Computed values

At the TPSSh level, 2H-GaAs (-3% biaxial strain in the (11-20) plane) shows a calculated bandgap energy of 1.00 eV. Measurements on unstrained GaAs (cubic, F-43m) find a band gap of 1.35 eV.